Computed values

LDA run on D1a MoNi4, biaxially strained by +1.5% in the (001) plane finished: density of states within about 0.2 eV of the Fermi level = 0.962 states/eV per atom, energy relative to the unstrained cell = 4.036 meV/atom, mean in-plane stress, positive in tension = 4.032 GPa
HSE06 run on Ga2NSb (Cm) finished: density of states within about 0.2 eV of the Fermi level = 0.146 states/eV per atom
r2SCAN run on Hf2ZrVN4 (Pmmm) finished: density of states within about 0.2 eV of the Fermi level = 0.270 states/eV per atom, spin polarisation near the Fermi level = -4.98 %, largest spin moment on one atom = 2.089 μB
r2SCAN run on Nb3Mn (Cmmm) finished: density of states within about 0.2 eV of the Fermi level = 0.948 states/eV per atom, mean Fermi velocity = 4.140 10⁵ m/s